Computed values

When a vacancy of Si next to interstitial H in diamond cubic Si [Fd-3m] (charge 0, spin 1/2, about Cs symmetry, nucleus: Si with 4 Si at 2.35 to 2.36 Å, 3.81 Å from the atom with the most spin, mean of 2 alike) is calculated with DFT-HSE06 (remark: the isotropic part lacks core polarization), the ²⁹Si HFC A_xx (principal value of smallest magnitude) is -24.0 MHz, the median-magnitude eigenvalue of A(²⁹Si) is -25.0 MHz and the silicon-29 hyperfine interaction along the principal axis of strongest coupling is -39.0 MHz.